When Si-N bond scission by aqueous H$_{3}$PO$_{4}$ in Si(NH$_{2}$)$_{3}$-NH$_{2}$ (a model cluster for Si3N4) (explicit solvation by 3 further H2O, 1 mol dm⁻³ etchant, by an associative mechanism) is calculated with ωB97M-V/C-PCM//B3LYP-D4 (remark: this method missed its lab check), the ΔG‡ for Si-O bond formation via TS3 measured from the separated reactants at 25 °C is -22.1 kJ mol⁻¹, the G(INT4, adduct) − G(separated reactants) at 25 °C is -55.8 kJ mol⁻¹, the Gibbs free energy of the fourth transition state (Si-N bond cleavage) relative to the separated reactants at 25 °C is -31.9 kJ mol⁻¹ and the relative Gibbs energy of the post-reaction complex (25 °C, separated reactants as zero) is -66.8 kJ mol⁻¹.
We ran r2SCAN-D4/SMD//B3LYP-D4 on the aqueous cleavage of the Si-O bond of SiF3-OAs(OH)2 (a cluster model of arsenic-doped oxide) by acid hydrolysis with H3O⁺ (3 further explicit waters, etchant at 1 mol/L, associative path) (remark: this method missed its lab check; in ωB97M-V/SMD it lies below a neighboring minimum, so is no barrier from that side; probably too high, as the hydronium must stay beside the bond) and found that its free energy of the H-transfer transition state TS3 relative to the isolated reactants at 25 °C is 37.6 kJ mol⁻¹.
We ran ωB97M-V/C-PCM//B3LYP-D4 on the breaking of the Ta-O bond in a cluster model of Ta$_{2}$O$_{5}$, TaO(OH)$_{2}$-OTaO(OH)$_{2}$, on reaction with H$_{2}$SO$_{4}$ in the aqueous phase (microsolvated by 3 additional H2O, c(preassociated etchant) = 1 mol/L, entering ligand first adds to the metal center) (remark: this method missed its lab check; in ωB97M-V/SMD it lies below a neighboring minimum, so is no barrier from that side; includes the metal's uptake of water; the metal may hold too few waters; forms with a further bridge, which can be much lower, were left out) and found that its free energy of the H-transfer transition state TS3 relative to the isolated reactants at 25 °C is -131.5 kJ mol⁻¹.
We ran ωB97M-V/C-PCM//B3LYP-D4 on Si nitride Si-N bond cleavage by HF + H$_{3}$O⁺ (SiF$_{3}$-NHSiH$_{3}$ cluster, water as solvent) (associative reaction path, 1 M etchant as a preformed complex, 3 added explicit waters) (remark: this method missed its lab check; no saddle was found, so a constrained structure stands in for it) and found that its Gibbs energy ΔG of the Si–N bond-breaking transition state TS3 at 25 °C referenced to infinitely separated reactants is 6.4 kJ mol⁻¹.
We ran ωB97M-V/C-PCM//B3LYP-D4 on the breaking of the Si-O bond in a cluster model of SiO$_{2}$, SiF$_{3}$-OSiF$_{3}$, on reaction with HF in the aqueous phase (explicit solvation by 3 further H2O, 1 mol dm⁻³ etchant, by an associative mechanism) (remark: this method missed its lab check; no saddle was found, so a constrained structure stands in for it) and found that its Gibbs energy ΔG at 25 °C of transition state 3 (silicon–oxygen bond cleavage accompanied by hydrogen transfer) referenced to infinitely separated reactants is 15.2 kJ mol⁻¹.
When the aqueous cleavage of the Si-O bond of SiF3-OSi(OH)3 (a cluster model of SiO2) by HF with HCl (3 further explicit waters, etchant at 1 mol/L, its parts already together, associative path) is calculated with ωB97M-V/SMD//B3LYP-D4 (remark: this method missed its lab check; in ωB97M-V/SMD it lies below a neighboring minimum, so is no barrier from that side), the free energy of the H-transfer transition state TS3 relative to the isolated reactants at 25 °C is 13.3 kJ mol⁻¹.
We ran ωB97M-V/SMD//B3LYP-D4 on the aqueous cleavage of the B-N bond of B(OH)2-NHBH2 (a cluster model of boron nitride) by HF2⁻ (explicit solvation by 3 further H2O, 1 mol dm⁻³ etchant, by an associative mechanism) (remark: this method missed its lab check; in ωB97M-V/SMD it lies below a neighboring minimum, so is no barrier from that side) and found that its Gibbs energy ΔG of the B–N bond-breaking transition state TS3 at 25 °C referenced to infinitely separated reactants is 57.4 kJ mol⁻¹.
When the aqueous cleavage of the Si-Si bond of SiH2(SiH3)-SiH3 (a cluster model of silicon) by HF2⁻ (3 further explicit waters, etchant at 1 mol/L, associative path) is calculated with r2SCAN-D4/SMD//B3LYP-D4 (remark: this method missed its lab check; in ωB97M-V/SMD it lies below a neighboring minimum, so is no barrier from that side), the Gibbs free energy change from the separate reactants to transition state 3 (forming the Si–F bond and transferring H) at 25 °C is 103.0 kJ mol⁻¹.
When the aqueous cleavage of the Si-O bond of Si(OH)3-OH by NH2OH (by its O) (3 further explicit waters, etchant at 1 mol/L, associative path) is calculated with ωB97M-V/SMD//B3LYP-D4 (remark: this method missed its lab check; in ωB97M-V/SMD it lies below a neighboring minimum, so is no barrier from that side), the Gibbs energy ΔG of the Si–O bond-breaking transition state TS3 at 25 °C referenced to infinitely separated reactants is 69.1 kJ mol⁻¹.
When the aqueous cleavage of the Si-F bond of Si(OSiH3)3-F (a cluster model of fluorinated SiO2) by water (associative mechanism, in pure water, 3 extra water molecules treated explicitly) is calculated with PBE0-D3(BJ)/SMD//B3LYP-D4 (remark: this method missed its lab check; in ωB97M-V/SMD it lies below a neighboring minimum, so is no barrier from that side), the free energy of the H-transfer transition state TS3 relative to the isolated reactants at 25 °C is 52.5 kJ mol⁻¹.
We ran LC-ωPBE-D3(BJ)/SMD//B3LYP-D4 on the aqueous cleavage of the Si-Si bond of SiH2F-SiH3 (a cluster model of silicon) by OH⁻ (3 further explicit waters, etchant at 1 mol/L, associative path) (remark: this method missed its lab check; in ωB97M-V/SMD it lies below a neighboring minimum, so is no barrier from that side) and found that its free energy of the H-transfer transition state TS3 relative to the isolated reactants at 25 °C is 7.7 kJ mol⁻¹.
When the two-HF pathway for W–O cleavage in the WO$_{2}$(OH)-OWO$_{2}$OH model of WO$_{3}$ in aqueous solution (microsolvated by 3 additional H2O, c(preassociated etchant) = 1 mol/L, entering ligand first adds to the metal center) is calculated with r2SCAN-D4/SMD//B3LYP-D4 (remark: this method missed its lab check; no saddle was found, so a constrained structure stands in for it; includes the metal's uptake of water; the metal may hold too few waters; forms with a further bridge, which can be much lower, were left out), the Gibbs energy ΔG of the W–O bond-breaking transition state TS3 at 25 °C referenced to infinitely separated reactants is -3.6 kJ mol⁻¹.
We ran PBE0-D3(BJ)/SMD//B3LYP-D4 on the aqueous Si(OSiH$_{3}$)(NH$_{2}$)$_{2}$-NHSiH$_{3}$ + HF reaction (Si–N cleavage, silicon oxynitride cluster model) (explicit solvation by 3 further H2O, 1 mol dm⁻³ etchant, by an associative mechanism) (remark: this method missed its lab check; in ωB97M-V/SMD it lies below a neighboring minimum, so is no barrier from that side) and found that its free energy of the H-transfer transition state TS3 relative to the isolated reactants at 25 °C is -27.1 kJ mol⁻¹.
We ran r2SCAN-D4/SMD//B3LYP-D4 on the aqueous cleavage of the In-O bond of In(OH)2(H2O)-OIn(OH)2(H2O) (a cluster model of In2O3) by oxalic acid (3 further explicit waters, etchant at 1 mol/L, a path on which the metal first binds the new group) (remark: this method missed its lab check; no saddle was found, so a constrained structure stands in for it; includes the metal's uptake of water; the metal may hold too few waters; forms with a further bridge, which can be much lower, were left out) and found that its Gibbs energy ΔG of the In–O bond-breaking transition state TS3 at 25 °C referenced to infinitely separated reactants is -96.1 kJ mol⁻¹.
We ran ωB97M-V/C-PCM//B3LYP-D4 on hydrolytic cleavage of the germanium–oxygen bond of the GeO$_{2}$ model compound Ge(OH)F$_{2}$-OGe(OH)$_{3}$ by H$_{3}$O⁺ in aqueous acid (explicit solvation by 3 further H2O, 1 mol dm⁻³ etchant, by an associative mechanism) (remark: this method missed its lab check; in ωB97M-V/SMD it lies below a neighboring minimum, so is no barrier from that side; probably too high, as the hydronium must stay beside the bond) and found that its free energy of the H-transfer transition state TS3 relative to the isolated reactants at 25 °C is 17.4 kJ mol⁻¹.
We ran r2SCAN-D4/SMD//B3LYP-D4 on the aqueous cleavage of the Si-Si bond of Si(SiH3)(OH)2-SiH3 (a cluster model of silicon) by HF2⁻ (3 further explicit waters, etchant at 1 mol/L, associative path) (remark: this method missed its lab check; in ωB97M-V/SMD it lies below a neighboring minimum, so is no barrier from that side) and found that its free energy of the H-transfer transition state TS3 relative to the isolated reactants at 25 °C is 20.7 kJ mol⁻¹.
When neutral Si–N hydrolysis of Si(NH$_{2}$)F$_{2}$-NHSiH$_{3}$ (Si3N4 cluster model) in water (associative mechanism, in pure water, 3 extra water molecules treated explicitly) is calculated with ωB97M-V/C-PCM//B3LYP-D4 (remark: this method missed its lab check; in ωB97M-V/SMD it lies below a neighboring minimum, so is no barrier from that side), the relative free energy of TS3 (2 H transfers, 25 °C, isolated reactants = 0) is 39.4 kJ mol⁻¹.
When aq. H$_{2}$O$_{2}$ oxidation of Ga(OH)$_{2}$(H$_{2}$O)-PH$_{2}$ (Ga-P bond, GaP cluster model) (explicit solvation by 3 extra waters, 1 molar etchant, oxidation in more than one elementary step) is calculated with DLPNO-CCSD(T)/CBS//B3LYP-D4 plus ωB97M-V/SMD solvation (remark: this method missed its lab check; in ωB97M-V/SMD it lies below a neighboring minimum, so is no barrier from that side; includes the metal's uptake of water; the metal may hold too few waters), the Gibbs energy ΔG of the Ga–P bond-breaking transition state TS3 at 25 °C referenced to infinitely separated reactants is -309.8 kJ mol⁻¹.
When Si–O bond cleavage in SiH$_{3}$–OSiH$_{3}$ (hydrogen silsesquioxane cluster model) by HF with H$_{3}$O⁺ in aqueous solution (associative reaction path, 1 M etchant as a preformed complex, 3 added explicit waters) is calculated with LC-ωPBE-D3(BJ)/SMD//B3LYP-D4 (remark: this method missed its lab check; no saddle was found, so a constrained structure stands in for it), the Gibbs energy ΔG of the Si–O bond-breaking transition state TS3 at 25 °C referenced to infinitely separated reactants is 33.3 kJ mol⁻¹.
We ran PBE0-D3(BJ)/SMD//B3LYP-D4 on breaking of the Si–O bond in the SiO$_{2}$ model compound Si(OH)F$_{2}$-OSiH$_{3}$ by HF combined with ethanoic acid under aqueous conditions (associative reaction path, 1 M etchant as a preformed complex, 3 added explicit waters) (remark: this method missed its lab check; no saddle was found, so a constrained structure stands in for it; in ωB97M-V/SMD it lies below a neighboring minimum, so is no barrier from that side) and found that its Gibbs energy ΔG of the Si–O bond-breaking transition state TS3 at 25 °C referenced to infinitely separated reactants is 22.1 kJ mol⁻¹.
We ran r2SCAN-D4/SMD//B3LYP-D4 on the aqueous cleavage of the Ge-O bond of Ge(OH)2F-OSiH3 (a cluster model of SiGe's oxide) by HF (3 further explicit waters, etchant at 1 mol/L, associative path) (remark: this method missed its lab check; in ωB97M-V/SMD it lies below a neighboring minimum, so is no barrier from that side) and found that its relative free energy of TS3 (2 H transfers, 25 °C, isolated reactants = 0) is 8.5 kJ mol⁻¹ and its Gibbs free energy of the fourth transition state (H transfer) relative to the separated reactants at 25 °C is 8.9 kJ mol⁻¹.
When Si–N bond cleavage by F⁻ in the silicon nitride cluster model SiH(OH)$_{2}$-NHSiH$_{3}$ in aqueous solution (explicit solvation by 3 further H2O, 1 mol dm⁻³ etchant, by an associative mechanism) is calculated with DLPNO-CCSD(T)/CBS//B3LYP-D4 plus ωB97M-V/SMD solvation (remark: this method missed its lab check; in ωB97M-V/SMD it lies below a neighboring minimum, so is no barrier from that side), the Gibbs energy ΔG at 25 °C of transition state 3 (silicon–nitrogen bond cleavage accompanied by hydrogen transfer) referenced to infinitely separated reactants is 55.1 kJ mol⁻¹.
When aqueous-phase Ge–O bond scission by HF + H$_{3}$O⁺ in the GeO$_{2}$ model cluster GeCl$_{2}$(OH)-OGeH$_{3}$ (associative reaction path, 1 M etchant as a preformed complex, 3 added explicit waters) is calculated with PBE0-D3(BJ)/SMD//B3LYP-D4 (remark: this method missed its lab check; no saddle was found, so a constrained structure stands in for it), the Gibbs energy ΔG of the Ge–O bond-breaking transition state TS3 at 25 °C referenced to infinitely separated reactants is 29.2 kJ mol⁻¹.
We ran ωB97M-V/C-PCM//B3LYP-D4 on the HF-aided aqueous reaction of water with the SiO$_{2}$ model cluster Si(OSiH$_{3}$)F$_{2}$-OSiH$_{3}$ that breaks the Si–O bond (explicit solvation by 3 further H2O, 1 mol dm⁻³ etchant, by an associative mechanism) (remark: this method missed its lab check; in ωB97M-V/SMD it lies below a neighboring minimum, so is no barrier from that side) and found that its free energy of the H-transfer transition state TS3 relative to the isolated reactants at 25 °C is 63.6 kJ mol⁻¹.
We ran LC-ωPBE-D3(BJ)/SMD//B3LYP-D4 on the aqueous cleavage of the Si-N bond of Si(NH2)2F-NHSiH3 (a cluster model of silicon nitride) by two HF (3 further explicit waters, etchant at 1 mol/L, its parts already together, associative path) (remark: this method missed its lab check; in ωB97M-V/SMD it lies below a neighboring minimum, so is no barrier from that side) and found that its ΔG‡ for Si-F bond formation via TS3 measured from the separated reactants at 25 °C is -55.3 kJ mol⁻¹.
We ran r2SCAN-D4/SMD//B3LYP-D4 on Si-N bond scission by aqueous H$_{2}$SO$_{4}$ in SiF$_{3}$-N(SiH$_{3}$)$_{2}$ (a model cluster for Si3N4) (associative reaction path, 1 M etchant as a preformed complex, 3 added explicit waters) (remark: this method missed its lab check; in ωB97M-V/SMD it lies below a neighboring minimum, so is no barrier from that side) and found that its free energy of the H-transfer transition state TS3 relative to the isolated reactants at 25 °C is 33.7 kJ mol⁻¹.
When the breaking of the Si-O bond in a cluster model of SiO$_{2}$, Si(OH)F$_{2}$-OSi(OH)$_{3}$, on reaction with HF in the aqueous phase (explicit solvation by 3 further H2O, 1 mol dm⁻³ etchant, by an associative mechanism) is calculated with ωB97M-V/C-PCM//B3LYP-D4 (remark: this method missed its lab check; in ωB97M-V/SMD it lies below a neighboring minimum, so is no barrier from that side), the Gibbs energy ΔG of the Si–O bond-breaking transition state TS3 at 25 °C referenced to infinitely separated reactants is 26.4 kJ mol⁻¹.
We ran LC-ωPBE-D3(BJ)/SMD//B3LYP-D4 on aqueous-phase Si–O bond scission by H$_{3}$PO$_{4}$ + H$_{3}$O⁺ in the SiO$_{2}$ model cluster SiF$_{3}$-OSiH$_{3}$ (associative reaction path, 1 M etchant as a preformed complex, 3 added explicit waters) (remark: this method missed its lab check; no saddle was found, so a constrained structure stands in for it) and found that its Gibbs energy ΔG of the Si–O bond-breaking transition state TS3 at 25 °C referenced to infinitely separated reactants is 47.6 kJ mol⁻¹.
When the aqueous cleavage of the Si-N bond of Si(OSi(OH)3)(OH)2-NHSiH3 (a cluster model of nitride with silica on it) by OH⁻ (explicit solvation by 3 further H2O, 1 mol dm⁻³ etchant, by an associative mechanism) is calculated with LC-ωPBE-D3(BJ)/SMD//B3LYP-D4 (remark: this method missed its lab check; in ωB97M-V/SMD it lies below a neighboring minimum, so is no barrier from that side), the Gibbs energy ΔG of the Si–N bond-breaking transition state TS3 at 25 °C referenced to infinitely separated reactants is 8.3 kJ mol⁻¹.
We ran ωB97M-V/C-PCM//B3LYP-D4 on the aqueous cleavage of the Si-N bond of Si(NH2)2F-NHSiH3 (a cluster model of silicon nitride) by NH2OH (by its O) (3 further explicit waters, etchant at 1 mol/L, associative path) (remark: this method missed its lab check; in ωB97M-V/SMD it lies below a neighboring minimum, so is no barrier from that side) and found that its free energy of the H-transfer transition state TS3 relative to the isolated reactants at 25 °C is 36.9 kJ mol⁻¹, its Gibbs free energy of the fourth transition state (H transfer) relative to the separated reactants at 25 °C is 19.2 kJ mol⁻¹, its Gibbs energy of the sixth transition state relative to the separated reactants (H transfer, 25 °C) is 21.1 kJ/mol and its Gibbs energy of the seventh transition state relative to the separated reactants (H transfer, 25 °C) is 27.7 kJ/mol.
We ran ωB97M-V/SMD//B3LYP-D4 on H$_{3}$O⁺-promoted acid hydrolysis of the B–O bond of the BF$_{2}$–OSi(OH)$_{3}$ cluster in water (model of borosilicate glass) (explicit solvation by 3 further H2O, 1 mol dm⁻³ etchant, by an associative mechanism) (remark: this method missed its lab check; no saddle was found, so a constrained structure stands in for it; probably too high, as the hydronium must stay beside the bond) and found that its Gibbs energy ΔG at 25 °C of transition state 3 (boron–oxygen bond cleavage accompanied by hydrogen transfer) referenced to infinitely separated reactants is 45.6 kJ mol⁻¹.
When the aqueous cleavage of the Si-O bond of Si(OH)2F-OSiH3 (a cluster model of SiO2) by water (helped by acetic acid) (explicit solvation by 3 further H2O, 1 mol dm⁻³ etchant, by an associative mechanism) is calculated with r2SCAN-D4/SMD//B3LYP-D4 (remark: this method missed its lab check; in ωB97M-V/SMD it lies below a neighboring minimum, so is no barrier from that side), the free energy of the H-transfer transition state TS3 relative to the isolated reactants at 25 °C is 40.1 kJ mol⁻¹.